Simulation summary

An O atom (in C3H7O; bonded to C, and to 3 Ta of the surface) of reacted iPrOH (split into C3H7O (on Ta) and H (on Ta)) on bare Ta(110) (coverage 0.81 per nm²) was studied in PBEsol ΔSCF on r2SCAN+rVV10 geometries (remark: other products may be lower), where its O 1s BE (vs. E<sub>F</sub>, one-point calibration to experiment) equals 532.34 eV. Within HSE06 ΔSCF on r2SCAN+rVV10 geometries, a surface O atom (bonded to Hf, and to Zr of the adsorbate; 0.3 Å above the adsorbate-free surface's top heavy atom) beside the adsorbed product of the step O-H* + O-Zr(C5H5)(NMe2)2* → (O)2Zr(C5H5)(NMe2)* + HNMe2 (earlier: ZrCp(NMe2)3 binds at O-H and loses NMe2 as HNMe2) on hydroxylated monoclinic HfO<sub>2</sub>(-111) surface (2.3 terminal OH/nm², 2.3 bridging OH/nm²) (at a coverage of 0.76/nm²) (remark: its lab check passed, but had no case like this; the product may have lower forms) is found to have an O 1s core-level binding energy (CLBE, from the surface's pre-adsorption vacuum level, aligned to one measured peak) of 533.89 eV and an O 1s BE shift from the substrate signal of -1.31 eV. A surface O atom (bonded to H and Zn, and to Al of the adsorbate; accepting an H bond from O; 0.1 Å above the adsorbate-free surface's top heavy atom) beside the adsorbed product of the step O-H* + AlMe3 → O-AlMe2* + CH4 on hydroxylated wurtzite ZnO(10-10) with 3.0 on-top OH, 3.0 μ-OH and 3.0 H<sub>2</sub>O per square nanometre (at a coverage of 0.75/nm²) was studied in r2SCAN ΔSCF on r2SCAN+rVV10 geometries (remark: its lab check passed, but had no case like this; the product may have lower forms), where its O 1s core-level binding energy (CLBE, from the surface's pre-adsorption vacuum level, aligned to one measured peak) equals 537.17 eV, its O 1s BE shift from the substrate signal equals 2.22 eV, its initial-state part of BE(O 1s) − BE(substrate O 1s) equals 0.68 eV and its final-state contribution to the O 1s core-level shift relative to the substrate peak equals 1.54 eV. Within HSE06 ΔSCF on r2SCAN+rVV10 geometries, a surface O atom (bonded to H and Si, and to Zr of the adsorbate; 0.6 Å below the adsorbate-free surface's top heavy atom) beside the adsorbed product of the step O-H* + (O)2Zr(NMe2)2* → (O)3Zr(NMe2)* + HNMe2 (earlier: Zr(NMe2)4 binds at O-H and loses NMe2 as HNMe2, then the grafted group loses NMe2 as HNMe2 to another O-H) on OH-terminated amorphous SiO<sub>2</sub> (4.1 OH nm⁻²) (at a coverage of 0.69/nm²) (remark: its lab check passed, but had no case like this; one small patch, and a learned potential made the glass; the surface is metastable, as it has a lower form; the product may have lower forms) is found to have an O 1s core-level binding energy (CLBE, from the surface's pre-adsorption vacuum level, aligned to one measured peak) of 539.23 eV and an O 1s BE shift from the substrate signal of 1.06 eV. Within PBEsol ΔSCF on r2SCAN+rVV10 geometries, an O atom (bonded to H and C, and to La of the surface; accepting 2 H bonds from O, donating an H bond to O) of intact adsorbed iPrOH on hydroxylated (0001) slab of hexagonal La<sub>2</sub>O<sub>3</sub> (OH coverage: 10.0 nm⁻²) (at a coverage of 0.83/nm²) (remark: its lab check passed, but had no case like this; one of several forms of this termination; the surface is metastable, as it has a lower form; a little less sure, as it converged slowly) is found to have an O 1s core-level binding energy (CLBE, from the surface's pre-adsorption vacuum level, aligned to one measured peak) of 535.87 eV. A surface O atom (bonded to 3 Zr, and to Hf of the adsorbate; 0.6 Å below the adsorbate-free surface's top heavy atom) beside intact adsorbed HfI4 on hydroxylated monoclinic ZrO2(-111), with 4.5 bridging OH per nm² (coverage 0.75 per nm²) was studied in r2SCAN ΔSCF on r2SCAN+rVV10 geometries (remark: its lab check passed, but had no case like this; a bond of the surface opens), where its O 1s core-level binding energy (CLBE, from the surface's pre-adsorption vacuum level, aligned to one measured peak) equals 534.93 eV, its O 1s BE shift from the substrate signal equals 0.27 eV, its initial-state part of BE(O 1s) − BE(substrate O 1s) equals 0.47 eV and its final-state contribution to the O 1s core-level shift relative to the substrate peak equals -0.20 eV. An O atom (bonded to 1 H at 0.97 Å, 1 Ti at 2.06 Å and 1 Ta at 2.13 Å; bonded to the added H; 2.0 Å into the amorphous Ta2O5 from the electrode's outer plane) at interstitial H (2.4 Å into the amorphous Ta2O5 from the electrode's outer plane) in a stack of TiN(001)–amorphous Ta<sub>2</sub>O<sub>5</sub>–TiN(001) junction with O added at an areal density of 5.2 nm⁻² was studied in r2SCAN ΔSCF (remark: atoms' shifts narrowly missed their lab check; one small model of the interface; the oxide's binding energies are probably too high), where its Fermi-level-referenced O 1s binding energy (calibrated with one measured line) equals 531.63 eV. Within PBEsol ΔSCF on r2SCAN+rVV10 geometries, a surface O atom (bonded to 2 Al, and to Ni of the adsorbate; accepting an H bond from O; 0.1 Å below the adsorbate-free surface's top heavy atom) beside the adsorbed product of the step O-H* + NiCp2 → O-Ni(C5H5)* + CpH on hydroxylated α-Al2O3(0001), with 15.3 bridging OH per nm² (coverage 0.73 per nm²) (remark: its lab check passed, but had no case like this; the product may have lower forms) is found to have an O 1s core-level binding energy (CLBE, from the surface's pre-adsorption vacuum level, aligned to one measured peak) of 533.06 eV and an O 1s BE shift from the substrate signal of -1.28 eV. Within HSE06 ΔSCF on r2SCAN+rVV10 geometries, an O atom (bonded to C, and to Si of the surface) of intact adsorbed acetylacetone (enol) on clean, dimerized Si<sub>0.5</sub>Ge<sub>0.5</sub>(100) with p(2x2) dimer buckling (at a coverage of 0.82/nm²) (remark: one random arrangement of the alloy) is found to have an O 1s core-level binding energy (CLBE, from the surface's pre-adsorption vacuum level, aligned to one measured peak) of 536.72 eV. Within HSE06 ΔSCF on r2SCAN+rVV10 geometries, a surface O atom (bonded to 3 Ti, and to Mo of the adsorbate; 0.1 Å below the adsorbate-free surface's top heavy atom) beside intact adsorbed MoF6 on pristine anatase TiO<sub>2</sub>(101) (at a coverage of 0.86/nm²) (remark: its lab check passed, but had no case like this; at best metastable, as a reacted form is lower) is found to have an O 1s core-level binding energy (CLBE, from the surface's pre-adsorption vacuum level, aligned to one measured peak) of 536.62 eV and an O 1s BE shift from the substrate signal of 0.98 eV. Within RPBE ΔSCF on r2SCAN+rVV10 geometries, an O atom (bonded to Ti of the surface) of adsorbed atomic O on TiN(111), with a full layer of NH in the places of the next N (coverage 1.08 per nm²) (remark: its lab check passed, but had no case like this; an idealized termination; a bond of the surface opens) is found to have an O 1s BE (vs. E<sub>F</sub>, one-point calibration to experiment) of 529.05 eV. Within PBEsol ΔSCF on r2SCAN+rVV10 geometries, an O atom (bonded to Ru, and to As and In of the surface) of intact adsorbed RuO4 on bare In0.5Ga0.5As(110) (coverage 0.69 per nm²) (remark: its lab check passed, but had no case like this; the alloy is an ordered stand-in; a bond of the surface opens; less sure, as electrons probably drifted into a level that the hole pulls down) is found to have an O 1s core-level binding energy (CLBE, from the surface's pre-adsorption vacuum level, aligned to one measured peak) of 536.03 eV. Within r2SCAN ΔSCF on r2SCAN+rVV10 geometries, an O atom (bonded to C and Al; accepting 2 H bonds from O) of intact adsorbed AlMe2(OiPr) on (0001)-oriented β-Si<sub>3</sub>N<sub>4</sub> with surface concentrations of 6.0 × 10¹⁴ OH/cm² and 6.0 × 10¹⁴ NH/cm² (at a coverage of 0.67/nm²) (remark: its lab check passed, but had no case like this; the surface is metastable, as it has a lower form) is found to have an O 1s core-level binding energy (CLBE, from the surface's pre-adsorption vacuum level, aligned to one measured peak) of 536.70 eV. Within HSE06 ΔSCF on r2SCAN+rVV10 geometries, a surface O atom (bonded to 3 In, and to In of the adsorbate; 0.4 Å below the adsorbate-free surface's top heavy atom) beside the adsorbed product of the step O-InMe2* + H2O → O-InMe(OH)* + CH4 (earlier: InMe3 binds at O-H and loses Me as CH4) on (111) facet of In<sub>2</sub>O<sub>3</sub> in the bixbyite structure, hydroxylated to 3.4 bridging OH per nm² (at a coverage of 0.56/nm²) (remark: its lab check passed, but had no case like this; the product may have lower forms) is found to have an O 1s core-level binding energy (CLBE, from the surface's pre-adsorption vacuum level, aligned to one measured peak) of 534.19 eV and an O 1s BE shift from the substrate signal of 0.36 eV.